| crystal | system | method | remark | result |
|---|---|---|---|---|
| hydroxylated (101) face of α-cristobalite SiO2 with 4.9 OH nm⁻² present as single silanols | band of the O-H stretch of weakly hydrogen-bonded OH bonded to Si (one mode per cell) at the reacting site after the step Y-O-H* + HfCl4 → Y-O-HfCl3* + HCl (earlier: YCp3 binds at O-H and loses Cp as CpH, then H2O replaces the grafted group's Cp with OH, releasing CpH (twice)), lateral cell size 1.6 nm² | r2SCAN+rVV10 | such values missed their lab check in r2SCAN+rVV10; one OH had gained or lost an atom beforehand, which the equation doesn't show; the product may have lower forms | harmonic vibrational wavenumber ν̃ 3754 1/cm; harmonic freq. (deuterated, H → D) 2733 1/cm |
| hydroxylated (001) surface of monoclinic HfO2 with 7.6 bridging OH groups per nm² | gain peak (mostly the O-H stretch of hydrogen-bonded OH bonded to two Hf; the lower in wavenumber of 2 such) in the infrared difference spectrum (after less before, reacting groups only, field normal to the surface, 20 cm-1 line width) of the step O-H* + MoO2Cl2 → O-MoO2Cl* + HCl, lateral cell size 1.1 nm² | r2SCAN+rVV10 | such values missed their lab check in r2SCAN+rVV10; the product may have lower forms | harmonic vibrational wavenumber ν̃ 3025 1/cm |
| OH-functionalized Si(111) surface with one group bonded to each top-layer Si | band of the umbrella of CH3 bonded to Si (3 modes per cell) at the reacting site after the step O-H* + SiMe3(NMe2) → O-SiMe3* + HNMe2, lateral cell size 1.2 nm² | PBEsol | an idealized termination; the product may have lower forms | mean harmonic wavenumber weighted by IR intensity 1204 1/cm |
| germanium-I | B_Ge-Sb_Ge, at the measured lattice, charge 0, C3v symmetry, local vibrational mode: the 2nd highest of 2, mainly a stretch of Sb-B | PBEsol | - | harmonic frequency calculated in the 64-atom host supercell with one k-point 475 1/cm |
| Ru(0001), with a quarter layer of O in hcp hollows (2×2) | band of the C-H stretch of CH2 bonded to C and Ru (the higher in wavenumber of 2 such; one mode per cell) at the reacting site after the step Pt(MeCp)Me3 → C9H15Pt* + H* (Pt(MeCp)Me3 dissociates at a C-H bond of the ring's methyl), lateral cell size 1.0 nm² | PBEsol | such values missed their lab check in r2SCAN+rVV10; the product may have lower forms | harmonic vibrational wavenumber ν̃ 2933 1/cm |
| pristine amorphous InGaZnO4 | band of the symmetric Zn-O stretch of O bonded to Al and three Zn (mixed with the motion of the slab's own bonds; one mode per cell) at the reacting site before the step AlMe2* → AlMe* + Me* (earlier: AlMe3 monomer dissociates at its bond to Me), lateral cell size 1.2 nm² | r2SCAN+rVV10 | such values missed their lab check in r2SCAN+rVV10; one small patch, and a learned potential made the glass; less sure, as it couples to atoms that were held | harmonic vibrational wavenumber ν̃ 515 1/cm |
| hydroxylated α-Al2O3(0001) slab bearing 15.3 bridging OH per square nanometer of surface | band of the O-H stretch of hydrogen-bonded OH bonded to two Al and Hf (2 modes per cell) at the reacting site before the step O-H* + O-Hf(OH)3* → (O)2Hf(OH)2* + H2O (earlier: HfCl4 binds at O-H and loses Cl as HCl, then H2O replaces the grafted group's Cl with OH, releasing HCl (three times)), lateral cell size 1.4 nm² | r2SCAN+rVV10 | such values missed their lab check in r2SCAN+rVV10 | mean harmonic wavenumber weighted by IR intensity 3442 1/cm; harmonic freq. (deuterated, H → D) 2506 1/cm |
| β-Si3N4(0001) with surface densities of 6.0 nm⁻² for NH2 and 6.0 nm⁻² for NH | band of the free N-H stretch of hydrogen-bonded NH2 bonded to Si (one mode per cell) at the reacting site after the step N-HfCl2(NH2)* + NH3 → N-HfCl(NH2)2* + HCl (earlier: HfCl4 binds at N-H and loses Cl as HCl, then NH3 replaces the grafted group's Cl with NH2, releasing HCl), lateral cell size 1.5 nm² | r2SCAN+rVV10 | such values missed their lab check in r2SCAN+rVV10; the product may have lower forms | harmonic vibrational wavenumber ν̃ 3549 1/cm; harmonic freq. (deuterated, H → D) 2601 1/cm |